crystal; symmetry; system; theory; result
Te₄TiZr; P2/m, #10; antimony on the zirconium site (Sb_Zr), 1 in every 4 substituted; HSE06; density of electronic states g(E) within roughly 0.4 eV on either side of the Fermi level 0.211 states/eV per atom
CoNi₃Pd; R3m, #160; -; PBEsol+DMFT; "largest screened d-shell local moment in the paramagnetic phase 1.295 μ_B; largest unscreened (instantaneous) d-shell local moment 1.785 μ_B; quasiparticle mass enhancement 1/Z 2.783"